Formula	Symmetry	Case	experiment	Functional	Remark	Electron effective mass m* [m0]
Br2 Cl4 Rb2 Te1	No. 139	-0.8% uniaxial strain along [110]	-	DFT (r2SCAN)	-	0.53
Nb2O5	C2/m	+1.12% shear strain between [100] and [010]	unstrained Nb2O5 (phase not stated): electron mass 3 m_e (density-of-states)	hybrid DFT (HSE06)	-	0.73
Hf1 Pt1 S3 Se3 Zr1	No. 8	-	-	r2SCAN+D3(BJ)	-	0.86
Ga2AlB2P5	R3m	-1% uniaxial strain along [0001]	-	DFT (PBEsol)	-	0.43
Ir2 S1 Se1 Sn2	No. 7	+2.4% biaxial strain in the (010) plane, other dimensions held	-	r2SCAN+rVV10+SOC	-	1.76
Ca1 Ga2 S1 Se3	No. 1	-	-	mBJ	-	0.41
Cd5 Se7 Zn2	No. 160	-	-	DFT (PBEsol)	-	0.06
Ba2 Fe1 Nb1 O6	No. 225	-	-	DFT (r2SCAN)	doubtful	0.72